Calculated properties

Cu diffusion along the coincidence interface of Ru(0001) with N-terminated TiN(111), 16:13 supercell match, relative rotation 13.9°, with the strain (0.3% and 0.3%) applied to TiN
functional: r2SCAN
remark: this method missed its lab check; an idealized interface; not relaxed in its magnetic state
energy of the pair of substitutional Cu and a vacancy on Ru sites above the most stable state of Cu there: 0.75 eV